DFT results

When BaCdAsI (P-3m1, no. 164) is calculated with r²SCAN+rVV10, the mean atomic volume is 34.9 Å³/atom. We ran r²SCAN+rVV10 on Na4SnSb3 (Pmm2, no. 25) and found that its minimum principal-axis plasma energy ħω_p,min is 2.14 eV, its solar absorptance of a flat surface is 43 %, its plasmonic quality factor −ε_1/ε_2 at 633 nm is 0.59 and its optical reflectivity at a wavelength of 633 nm is 53 %.